Calculated properties

When AgSbSn [I4mm, tetragonal] is calculated with r2SCAN+SOC, the formation energy is 0.22 eV per atom. When In2S2Te [R3m] is calculated with r2SCAN+SOC (remark: doubtful: it includes the strain energy of another functional's geometry), the formation energy is -0.56 eV per atom.